1. Li$_3$CuNb$_4$O$_{12}$ (space group P1): r2SCAN+SOC valence spin splitting 59 meV, conduction spin splitting 50 meV
2. Ra$_3$CdGe$_2$O$_8$ (space group P-3m1): DFT (r2SCAN) electron density of states mass 0.32 m_e, effective density of conduction states at 300 K 4.6e+18 per cm³, distance to the next conduction band 2.45 eV, hole mass 4.0 m_e, hole density of states mass 15 m_e, effective density of valence states at 300 K 1.4e+21 per cm³